## MoSeTe, 2D form
PBEsol results
remark: doubtful
VBM depth below vacuum: 5.54 eV

## cerussite (PbCO₃) (Pnma, no. 62), (001) surface, 17.1 Å slab
PBE results
VBM depth below vacuum: 5.88 eV

## Al₂NP(112̄0) surface (R3m, no. 160), 3.4 Å slab
PBE+D3(BJ) results
VBM depth below vacuum: 6.06 eV

## lead oxide (PbO), 2D form
PBEsol results
VBM depth below vacuum: 4.59 eV

## Sb2Se3, Ge substituting for Sb (6-fold site) in a sheet, 12.5% Ge
r2SCAN results
remark: doubtful
VBM depth below vacuum: 5.19 eV

## SnSSe (P2₁/m, no. 11), 2D form, 1L nanosheet
HSE03 results
VBM depth below vacuum: 6.56 eV

## aluminum sulfide (AlS), 2D form
PBEsol results
VBM depth below vacuum: 6.21 eV

## aluminum nitride (AlN), (101̄0) surface, 10.8 Å slab
HSE06 results
VBM depth below vacuum: 6.50 eV
observed: AlN (P63mc): ionisation energy = 9.5 eV (air-exposed epitaxial film, unchanged after sputter and anneal, synchrotron ARUPS)

## Sc2SeTe2, sheet
WC results
VBM depth below vacuum: 5.32 eV

## ZnSe, (10-10) film, about 10 Å thick, with O for the outermost Se
HSE06 results
VBM depth below vacuum: 6.02 eV

## Ga2TeSe, sheet
LDA results
remark: doubtful
VBM depth below vacuum: 5.45 eV

## CaH2O2 (P-3m1), sheet, 2 layers
PBE0@PBE results
VBM depth below vacuum: 6.64 eV

## scandium indium nitride (Sc₂InN₃) (I4/mmm, no. 139), (110) surface, 9.2 Å slab
LDA results
VBM depth below vacuum: 4.28 eV

## h-MgO(112̄0) surface, 8.7 Å slab
PBEsol results
VBM depth below vacuum: 5.31 eV
observed: MgO (Fm-3m): ionisation energy = 6.7 eV (MIES)

## zirconium titanium oxide (ZrTiO₄) (Pmma, no. 51), (100) surface, 7.8 Å slab
PBE results
VBM depth below vacuum: 6.63 eV

## 4H-Ge(0001) surface (P6₃/mmc, no. 194), hydrogen-terminated film, 20.0 Å thick
rSCAN results
VBM depth below vacuum: 4.39 eV